At the r²SCAN+U level, BaNiIrO6 (P312) shows a computed Eg (direct) of 0.57 eV and a computed band gap including spin-orbit coupling of 0.45 eV.
According to r²SCAN+U, Cu2O4RaSr (P4/mmm) has a computed Eg (direct) of 1.03 eV and a computed band gap including spin-orbit coupling of 0.52 eV.
At the HSE06 level, S3Tl3Yb (P2_1/m) shows a computed Eg (direct) of 1.57 eV.
According to HSE06, CsMgS3Y (Cmcm) has a computed Eg (direct) of 3.95 eV and a computed band gap including spin-orbit coupling of 3.87 eV.